Computed values

Crystal  Symmetry  Theory  Powder SHG coefficient [pm/V]  max. d_SHG (all polarizations parallel) [pm/V]  Miller's ratio [pm/V]
ZnK2P4O12  Cc  r2SCAN meta-GGA  0.13  0.26  0.044